First-principles data

the TaPt2(0 0 1) surface (Pnma) (12.8 Å film) was studied in HSE06, where its electron work function equals 4.05 eV.
Within HISS, a (110)-cut slab of BaSrIn (about 14 Å thick, with La for the outermost Ba) is found to have an electron work function of 3.03 eV.
Within LDA, the Ti3Sn2N5(1 0 0) surface (C2/m) (20.0 Å film) is found to have an electron work function of 4.16 eV.
Within PBEsol, the protactinium tetrachloride(0 0 1) surface (I41/amd) (13.1 Å film) (remark: doubtful) is found to have an electron work function of 4.52 eV.
the LaCoBN(1 0 0) surface (P4/nmm) (5.5 Å film) was studied in HSEsol+SOC, where its electron work function equals 3.08 eV.
Within r²SCAN+SOC, the Mg2RuGa(10-10) surface (P63/mmc) (11.2 Å film) is found to have an electron work function of 3.63 eV.
The (101) surface of ZrTi4Co (P4/mmm) (11.4 Å film) was studied in r2SCAN, where its electron work function equals 3.46 eV.
A (100) film of Co2Ge (about 7 Å thick) was studied in r2SCAN (remark: doubtful: this method may have relaxed the cell to another structure than the given one), where its electron work function equals 4.59 eV.